First-principles data

Task: estimate the CCSD(T)//ωB97X-D3(BJ) result for the gas-phase dissociation CH2(SiCl3)2 → SiCl3CH2SiCl2 + Cl (parent molecule: bis(trichlorosilyl)methane) (remark: not checked against measurements).
Answer: bond dissociation energy at 0 K 4.78 eV

Q: What does ωB97M-V//ωB97X-D3(BJ) give for the gas-phase dissociation SiEt(NMe2)2 → Si(NMe2)2 + C2H5 (remark: not checked against measurements)?
A: The bond dissociation energy at 0 K is 1.48 eV.

Task: estimate the r2SCAN-D4//ωB97X-D3(BJ) result for the gas-phase dissociation tfac → CH3C(O)CHCCF3 + O (parent molecule: the neutral radical of the trifluoroacetylacetonato ligand) (remark: not checked against measurements).
Answer: bond dissociation energy at 0 K 5.49 eV

Task: estimate the PBE0-D3(BJ)//ωB97X-D3(BJ) result for the dissociation of TaClBr into TaBr and Cl in the gas phase (remark: not checked against measurements; includes a large, rough spin-orbit shift; a ground state's spin is unsure).
Answer: bond dissociation energy at 0 K 5.31 eV

Task: estimate the B2GP-PLYP-D3(BJ)//ωB97X-D3(BJ) result for the gas-phase dissociation MoCpF → MoF + Cp (remark: not checked against measurements).
Answer: bond dissociation energy at 0 K 4.28 eV

Q: What does PBE0-D3(BJ)//ωB97X-D3(BJ) give for the gas-phase dissociation AlMe(CF3) → Al(CF3) + CH3 (remark: not checked against measurements)?
A: The bond dissociation energy at 0 K is 1.95 eV.

Q: What does ωB97M-V//ωB97X-D3(BJ) give for the dissociation of InF$_{2}$ into InF and F in the gas phase (remark: not checked against measurements)?
A: The bond dissociation energy at 0 K is 2.55 eV.

Task: estimate the PBE0-D3(BJ)//ωB97X-D3(BJ) result for the reaction Rh(SiH$_{3}$)(CO)$_{3}$(g) → Rh(SiH$_{3}$)(CO)$_{2}$(g) + CO(g) (remark: not checked against measurements).
Answer: bond dissociation energy at 0 K 1.46 eV

Task: estimate the CCSD(T)//ωB97X-D3(BJ) result for the reaction ZrCl(g) → Zr(g) + Cl(g) (remark: not checked against measurements; a ground state's spin is unsure; an atom's spin-orbit lowering may be too small).
Answer: bond dissociation energy at 0 K 4.48 eV

Q: What does B2GP-PLYP-D3(BJ)//ωB97X-D3(BJ) give for the dissociation of ScI$_{2}$(OH) into ScI(OH) and I in the gas phase (remark: not checked against measurements)?
A: The bond dissociation energy at 0 K is 3.86 eV.

Q: What does CCSD(T)//ωB97X-D3(BJ) give for the gas-phase dissociation SiHMe2Cl → SiHMe2 + Cl (remark: not checked against measurements)?
A: The bond dissociation energy at 0 K is 4.92 eV.

Task: estimate the ωB97M-V//ωB97X-D3(BJ) result for the gas-phase dissociation Co(CO)(NO)(SMe2) → Co(NO)(SMe2) + CO (remark: not checked against measurements; far from the other functionals; spin-contaminated).
Answer: bond dissociation energy at 0 K 1.29 eV